Simulation summary

According to r2SCAN+rVV10, the clean (0001) surface of ruthenium with adsorbed N,N-dimethyltrimethylsilylamine (undissociated, 0.99 molecules/nm²) has a shortest bond from adsorbate N to surface Ru of 2.35 Å, a largest adsorption-induced change in Si-N bond length of 0.084 Å, a largest adsorption-induced change in C-N bond length of 0.030 Å and a largest adsorption-induced change in C-H bond length of 0.023 Å.